Calculations on interstitial Cu at the Σ19 (331)[1-10] symmetric tilt grain boundary in diamond-cubic Si (charge 0, one solute atom per 0.97 nm²) with DD-PBE0 (remark: not checked against measurements; its electronic state is unsure) yield a segregation energy at the most stable site, relative to an interstitial site in bulk Si (negative = favorable segregation) of -0.36 eV.